First-principles data

Compound, Symmetry, Functional, Frequency of the lowest Γ-point optical mode (negative values denote imaginary frequencies) [1/cm]
HgPbCl6, No. 148, optB88-vdW, 38.31